Relaxed structures from a DFT study of the gas-phase protolysis TaH3Cp2 + PH3 → TaH2(PH2)Cp2 + H2

They can include metastable forms and fragments. Learned potentials proposed many of the starting structures.

A free molecule (10 C, 14 H, 1 P and 1 Ta atoms, singlet), relaxed in ωB97X-D3(BJ):
26
pbc="F F F"
Ta -0.026 0.044 -0.186
C 1.709 -1.563 0.239
H 2.723 -1.415 -0.127
C 1.196 -1.13 1.488
H 1.75 -0.586 2.251
C -0.163 -1.55 1.578
H -0.831 -1.385 2.422
C -0.489 -2.244 0.384
H -1.445 -2.706 0.148
C 0.663 -2.237 -0.451
H 0.736 -2.683 -1.438
C 0.47 2.397 0.023
H 1.397 2.819 -0.359
C 0.256 1.876 1.323
H 0.996 1.829 2.121
C -1.104 1.456 1.414
H -1.587 1.03 2.292
C -1.729 1.718 0.169
H -2.77 1.531 -0.082
C -0.751 2.281 -0.698
H -0.907 2.561 -1.737
H -1.57 -0.454 -0.84
H 1.435 0.477 -1.044
P -0.152 -0.108 -2.741
H -0.895 -1.287 -3.008
H 1.087 -0.67 -3.142
